First-principles data

Q: What does r2SCAN+rVV10 give for the reaction Al-N-H* + AlMe3 → Al-N-AlMe2* + CH4 (next cycle's ligand exchange; following N-H* + AlMe3 → N-AlMe2* + CH4 and then N-AlMe2* + NH3 → N-AlMe(NH2)* + CH4 and then N-AlMe(NH2)* + NH3 → N-Al(NH2)2* + CH4; the grafted Al is bonded to one N and two NH2 of the surface) on β-Si3N4(0001) with 6.0 NH2 and 6.0 NH per nm² (1.50 nm² cell)?
A: The vacuum-referenced highest occupied level of the unreacted slab is -4.44 eV and the slab LUMO energy relative to vacuum before the reaction step is -0.80 eV.